First-principles data

amorphous InGaZnO4, Zn atom (bonded to 4 O; 3.69 Å from the defect) at an O vacancy (charge +2; the missing O was bonded to 1 Ga and 2 Zn; nearest metals Zn at 1.9 Å, Ga at 2.1 Å, Zn at 2.6 Å, Zn at 2.8 Å and Zn at 3.3 Å)
functional: LAK on r2SCAN geometries
remark: such values missed their lab check; a learned potential made the glass
electric quadrupole interaction constant C_Q(⁶⁷Zn): 37.3 MHz

atomic O adsorbed on amorphous SiO2 with 4.1 F per nm², areal density of adsorbates: 0.69 nm⁻²
functional: r2SCAN+rVV10
remark: distant slab atoms move, so it may depend on the cell's size; one small patch, and a learned potential made the glass; the surface is metastable, as it has a lower form; a bond of the surface opens
substrate deformation energy E_def,sub: 3.56 eV
adsorbate-surface interaction energy E_int at the adsorbed geometry: -5.16 eV
E_c^nl contribution to E_ads: -0.09 eV
adsorption ΔZPE: 0.10 eV
harmonic wavenumber of the highest-frequency adsorbate mode: 1022 cm^-1